Calculated properties

r2SCAN+rVV10 gives a free-standing (110) film of 10 cation layers cut from rock salt (Fm-3m) MgO (at -2% biaxial strain, bare) (remark: this method missed its lab check) a bulk-referenced out-of-plane strain between cation planes 1 and 2 (labeled from the surface, two-face average) of -11.9 %, a bulk-referenced out-of-plane strain between cation planes 2 and 3 (labeled from the surface, two-face average) of 5.5 %, a bulk-referenced out-of-plane strain between cation planes 3 and 4 (labeled from the surface, two-face average) of -1.9 %, a bulk-referenced out-of-plane strain between cation planes 4 and 5 (labeled from the surface, two-face average) of 0.9 % and a bulk-referenced out-of-plane strain between cation planes 5 and 6 (labeled from the surface, two-face average) of -0.5 %.

r2SCAN+rVV10 gives a vacuum-separated HfO<sub>2</sub> (-111) slab containing 5 cation layers and constructed from the monoclinic structure (space group P21/c) (with 1 HCl taken up on each face per 44 Å² cell) (remark: not checked against measurements) a bulk-referenced out-of-plane strain between cation planes 1 and 2 (labeled from the surface, two-face average) of -0.5 % and a bulk-referenced out-of-plane strain between cation planes 2 and 3 (labeled from the surface, two-face average) of 0.0 %.

r2SCAN+rVV10 gives a vacuum-separated ZrO<sub>2</sub> (101) slab containing 8 cation planes and constructed from the non-centrosymmetric orthorhombic structure (space group Pca2_1) (polar axis c, with 1 × (F⁻ added on the positive face and H⁺ added on the negative face) per 37 Å² cell) (remark: not checked against measurements) a cation layer 1–2 spacing change vs. bulk (layer 1 at the positive polar face) of -8.5 %, a cation layer 2–3 spacing change vs. bulk (layer 1 at the positive polar face) of 0.5 %, a cation layer 3–4 spacing change vs. bulk (layer 1 at the positive polar face) of 0.0 %, a cation layer 4–5 spacing change vs. bulk (layer 1 at the positive polar face) of 0.5 %, a cation layer 5–6 spacing change vs. bulk (layer 1 at the positive polar face) of -1.8 % and a cation layer 6–7 spacing change vs. bulk (layer 1 at the positive polar face) of 5.1 %.

r2SCAN+rVV10 predicts that a vacuum-separated Hf<sub>0.5</sub>Zr<sub>0.5</sub>O<sub>2</sub> (001) slab containing 2 cation planes and constructed from the non-centrosymmetric orthorhombic structure (space group Pca2_1) (polar axis c, Hf and Zr in alternate planes, bare, faces named by its polarization as cut) (remark: this method missed its lab check; the film left that phase as it relaxed, and what it became depends on the search) has a cation layer 1–2 spacing change vs. bulk (layer 1 at the positive polar face) of 9.1 %.

r2SCAN+rVV10 predicts that a free-standing (0001) film of 8 cation layers cut from layered hexagonal (P63/mmc) AlN (indexed on a 3.3 × 3.3 × 4.1 Å cell, bare) (remark: this method missed its lab check) has a bulk-referenced out-of-plane strain between cation planes 1 and 2 (labeled from the surface, two-face average) of -2.8 %, a bulk-referenced out-of-plane strain between cation planes 2 and 3 (labeled from the surface, two-face average) of 0.6 %, a bulk-referenced out-of-plane strain between cation planes 3 and 4 (labeled from the surface, two-face average) of 0.0 % and a bulk-referenced out-of-plane strain between cation planes 4 and 5 (labeled from the surface, two-face average) of 0.1 %.

r2SCAN+rVV10 gives a free-standing brookite TiO<sub>2</sub> nanosheet with (001) faces and 5 cation layers (indexed on a 9.2 × 5.4 × 5.1 Å cell, bare) (remark: this method missed its lab check) a bulk-referenced out-of-plane strain between cation planes 1 and 2 (labeled from the surface, two-face average) of 9.1 % and a bulk-referenced out-of-plane strain between cation planes 2 and 3 (labeled from the surface, two-face average) of -0.4 %.

r2SCAN+rVV10 gives a free-standing (11-20) film of 10 cation layers cut from wurtzite (P63mc) GaN (at -2% biaxial strain, bare) (remark: this method missed its lab check) a bulk-referenced out-of-plane strain between cation planes 1 and 2 (labeled from the surface, two-face average) of -14.1 %, a bulk-referenced out-of-plane strain between cation planes 2 and 3 (labeled from the surface, two-face average) of 3.7 %, a bulk-referenced out-of-plane strain between cation planes 3 and 4 (labeled from the surface, two-face average) of -1.2 %, a bulk-referenced out-of-plane strain between cation planes 4 and 5 (labeled from the surface, two-face average) of 0.4 % and a bulk-referenced out-of-plane strain between cation planes 5 and 6 (labeled from the surface, two-face average) of -0.4 %.

r2SCAN+rVV10 gives a free-standing (11-20) film of 6 cation layers cut from α (corundum, R-3c) Al2O3 (indexed on a 4.8 × 4.8 × 13.0 Å cell, with 4 H2O taken up on each face per 36 Å² cell) (remark: not checked against measurements; some molecules are loosely bound and turn easily; sensitive to the arrangement of H) a relative change in interlayer spacing from the bulk value for cation layers 1 and 2 (layer 1 at the face with the higher vacuum level) of 0.2 %, a relative change in interlayer spacing from the bulk value for cation layers 2 and 3 (layer 1 at the face with the higher vacuum level) of 0.0 %, a relative change in interlayer spacing from the bulk value for cation layers 3 and 4 (layer 1 at the face with the higher vacuum level) of 0.0 %, a relative change in interlayer spacing from the bulk value for cation layers 4 and 5 (layer 1 at the face with the higher vacuum level) of 0.0 % and a relative change in interlayer spacing from the bulk value for cation layers 5 and 6 (layer 1 at the face with the higher vacuum level) of 0.3 %.